1. gallium monoarsenide, Si_As–Se_As center, charge 0, atom: Se with 4 Ga at 2.54 to 2.60 Å, part of the defect: r2SCAN ground-state Bader charge of Se -0.74 e